Simulation summary

| compound | symmetry | functional | theoretical VBM–CBM gap [eV] | observed |
|---|---|---|---|---|
| MoHg8P15 | Cm | hybrid DFT (HSE06) | 0.00 | - |
| TlBiS2 | R-3m | HSE06 with spin-orbit coupling | 0.27 | band gap 0.4 eV |
| CaRe2O8 | I-4 | DFT (r2SCAN) | 3.97 | - |
| EuCd7Zn8Te8Se8 | R3m | r2SCAN+rVV10 | 0.00 | - |
| ordered Ga0.25Al1.75O3 | R-3 | hybrid DFT (HSE06) | 7.41 | - |
| Gd2IrO6 | P321 | DFT (r2SCAN) | 0.84 | - |
| TlTi6O4N4 | Pmmn | DFT (r2SCAN) | 0.00 | - |
| BaInI3 | Pnma | hybrid DFT (HSE06) | 3.02 | - |